When IrPtB4 in Pmm2 is calculated with vdW-DF2, the density of states within about 0.4 eV of the Fermi level is 0.327 states/eV per atom.
We ran DFT-PBEsol on Hf2Sb3Sn in P-4m2 and found that its density of states within about 0.4 eV of the Fermi level is 0.345 states/eV per atom.
When Ta2MoSi2 in P4/mbm is calculated with DFT-r2SCAN, the calculated band gap is 0.00 eV.
We ran MS0 on Co4Ni in C2/m and found that its calculated band gap is 0.00 eV.
We ran CAM-B3LYP on AlSc3Te6 in R-3 and found that its calculated band gap is 3.13 eV.
We ran PET-OMAD-S (machine-learned potential) on a neutral vacancy on the Al sublattice in Al12Ru in Im-3 (26-atom cell, Al-rich) and found that its formation energy is 0.74 eV.
When the (11-20) face of O6TaTi2 in P-31m (5.0 Å film) is calculated with PBEsol+SOC, the largest spin moment on one atom is 0.410 μB and the largest orbital moment on one atom, in size is 0.010 μB.
When As4S4SiSn3 in P1 is calculated with HSE06+D3, the density is 4.133 g/cm³, the mean distance to the nearest neighbour is 2.367 Å, the lattice constant a is 6.603 Å, the lattice constant b is 7.078 Å, the lattice constant c is 7.942 Å and the mean distance from Si to its 4 nearest neighbours is 2.284 Å.